CoRuCu<sub>4</sub> [R-3m] | MACE-MPA-0 (machine-learned potential) | formation energy per atom: 0.80 eV/atom
ordered TaW<sub>0.5</sub>Mo<sub>0.5</sub>C<sub>2</sub> [Amm2], -3% (010) biaxial strain | DFT (r2SCAN) | density of electronic states g(E) within roughly 0.2 eV on either side of the Fermi level: 0.589 states/eV per atom | mean biaxial stress (tension positive): -25.19 GPa
ordered Ge<sub>0.25</sub>Si<sub>0.75</sub> [P2<sub>1</sub>/m], under an applied pressure of 1.5 GPa | GW (G0W0 from PBE) | calculated band gap: 0.75 eV
beta-SiBr<sub>4</sub>, +0.5% (100) biaxial strain | DFT (LDA) | electron effective mass: 0.78 m₀
1T-TiSe<sub>2</sub>, -1.6% (0001) biaxial strain | DFT (PBEsol) | density of electronic states g(E) within roughly 0.2 eV on either side of the Fermi level: 0.324 states/eV per atom | average band velocity magnitude at E<sub>F</sub>: 4.219 10⁵ m/s
AlBN<sub>2</sub> [P-6m2] | r2SCAN+rVV10 | crystallographic density D<sub>x</sub>: 2.095 g/cm3 | mean nearest-neighbor separation: 1.650 angstrom | cell length a: 2.859 angstrom | c-axis lattice parameter: 7.368 angstrom | average Al-site bond length (3 nearest neighbors): 1.650 angstrom
Fe2Ni5 [R-3m], +0.75% biaxial strain in the (11-20) plane | DFT (PBEsol) | magnetization M: 1.14 μB per atom
ordered In<sub>0.625</sub>Al<sub>0.375</sub>N [C2/m], +0.5% (010) biaxial strain | SevenNet-l3i5 (machine-learned potential) | average volume per atom: 11.5 Å³/atom